DFT results

crystal, system, method, remark, result
"freestanding HfO2 membrane with (-111) faces and 5 cation layers, derived from the monoclinic P21/c polymorph", with 1 NH3 taken up on each face per 44 Å² cell, r2SCAN+rVV10, not checked against measurements; sensitive to the arrangement of H; the k-mesh can miss a band edge, "electron affinity (from the bulk band edge, mean of both faces) 1.13 eV"
"freestanding ZrO2 membrane with (011) faces and 8 cation layers, derived from the monoclinic P21/c polymorph", "at -3% biaxial strain, bare", r2SCAN+rVV10, not checked against measurements; the k-mesh can miss a band edge, "electron affinity (from the bulk band edge, mean of both faces) 3.10 eV"
unsupported 5-cation-layer Hf0.5Zr0.5O2 (100) slab cleaved from the antipolar Pbca phase, "indexed on a 10.0 × 5.2 × 5.1 Å cell, Hf and Zr in alternate planes, bare", r2SCAN+rVV10, not checked against measurements; the k-mesh can miss a band edge, "electron affinity (from the bulk band edge, face with the higher vacuum level) 3.63 eV; electron affinity (from the bulk band edge, face with the lower vacuum level) 3.34 eV"